First-principles data

- (110) B2 VTc surface, 8.5 Å film: r2SCAN E_vac − EF 4.77 eV
- FeCo2Pt5Ni2 (P4/mmm): r2SCAN mean density of states in a window of roughly ±0.4 eV centred on EF 0.869 states/eV per atom, spin polarization near EF -60.14 %, maximum spin magnetic moment on a single atom 3.263 μ_B